{"compound": "HfCl4 on Ru(0001)-(1×1)-H with H in fcc hollow sites", "system": "coverage 0.99 per nm², intact", "method": "rev-vdW-DF2", "remark": "not checked against measurements", "adsorption energy, defined as E(adsorbate/surface) − E(surface) − E(free adsorbate) [eV]": -0.41}
{"compound": "BHF2 adsorbed on Mo(111)", "method": "RPBE//rev-vdW-DF2", "remark": "the same calculation in rev-vdW-DF2 missed its lab check", "energy of adsorption (negative = exothermic) [eV]": -0.60, "ΔE_f (vs. HF(g), BH3(g), H2(g)) [eV]": -3.32}
{"compound": "BuNH2 adsorbed on dried amorphous SiO2, with strained, exposed Si and 1.4 free OH per nm²", "system": "coverage 0.69 per nm², intact", "method": "r²SCAN+rVV10", "remark": "this method missed its lab check; one small patch, and a learned potential made the glass; the surface is metastable, as it has a lower form", "adsorption energy, defined as E(adsorbate/surface) − E(surface) − E(free adsorbate) [eV]": -2.12}
{"compound": "Hf(NMe2)4 adsorbed on β-Si3N4(0001) with 6.0 OH and 6.0 NH per nm²", "system": "coverage 0.67 per nm², intact", "method": "ωB97M-V//r²SCAN+rVV10", "remark": "not checked against measurements; the surface is metastable, as it has a lower form; at best metastable, as a reacted form is lower in r2SCAN+rVV10", "adsorption energy, defined as E(adsorbate/surface) − E(surface) − E(free adsorbate) [eV]": -1.05}
{"compound": "H2S on Ge(100)-(2×1) bearing an OH–H pair on every dimer in the same-side (non-alternating) arrangement along the row", "system": "coverage 0.78 per nm², intact", "method": "HSE06-D3//r²SCAN+rVV10", "remark": "not checked against measurements", "adsorption energy, defined as E(adsorbate/surface) − E(surface) − E(free adsorbate) [eV]": -0.50}
{"compound": "N2O adsorbed on the hydroxylated (10-10) surface of wurtzite ZnO carrying 3.0 terminal OH, 3.0 bridging OH and 3.0 H2O per nm²", "system": "coverage 0.75 per nm², intact", "method": "r²SCAN+rVV10", "remark": "not checked against measurements", "adsorption energy, defined as E(adsorbate/surface) − E(surface) − E(free adsorbate) [eV]": -0.37}
{"compound": "SiF4 adsorbate on hydroxylated rutile SnO2(110) with surface densities of 4.7 nm⁻² terminal OH and 4.7 nm⁻² bridging OH", "system": "coverage 0.78 per nm², intact", "method": "ωB97M-V//r²SCAN+rVV10", "remark": "not checked against measurements; depends on the slab's thickness", "adsorption energy, defined as E(adsorbate/surface) − E(surface) − E(free adsorbate) [eV]": -0.49}
{"compound": "Si2H6/NiSi(111) with mixed Ni/Si termination", "method": "rev-vdW-DF2", "remark": "this method missed its lab check; some starts fell apart, so it may be short-lived", "energy of adsorption (negative = exothermic) [eV]": -0.45, "reaction energy of formation from gaseous SiH4 and gaseous H2 [eV]": -0.34}
{"compound": "CH2 adsorbed on hydroxylated m-HfO2(-111), 2.3 terminal + 2.3 bridging OH nm⁻²", "system": "coverage 0.76 per nm², intact", "method": "r²SCAN+rVV10", "remark": "not checked against measurements; at best metastable, as a reacted form is lower in r2SCAN+rVV10; a bond of the surface opens", "adsorption energy, defined as E(adsorbate/surface) − E(surface) − E(free adsorbate) [eV]": -2.62}
{"compound": "AlCl3 on the bare MgO(100) surface", "system": "coverage 0.71 per nm², intact", "method": "RPA+rSE@PBEsol//r²SCAN+rVV10", "remark": "not checked against measurements; counts from the monomer, though the vapour can be largely dimers", "adsorption energy, defined as E(adsorbate/surface) − E(surface) − E(free adsorbate) [eV]": -2.72}
{"compound": "N2H4 adsorbed at the a-Al2O3 surface with an F density of 7.2 per nm²", "system": "coverage 0.90 per nm², intact", "method": "ωB97M-V//r²SCAN+rVV10", "remark": "not checked against measurements; one small patch, and a learned potential made the glass; the surface is metastable, as it has a lower form", "adsorption energy, defined as E(adsorbate/surface) − E(surface) − E(free adsorbate) [eV]": -1.85}
{"compound": "CH3F/hydroxylated anatase TiO2(001), terminal OH density 4.7 nm⁻²", "system": "coverage 0.78 per nm², intact", "method": "ωB97M-V//r²SCAN+rVV10", "remark": "not checked against measurements; the real surface's reconstruction is left out", "adsorption energy, defined as E(adsorbate/surface) − E(surface) − E(free adsorbate) [eV]": -0.37}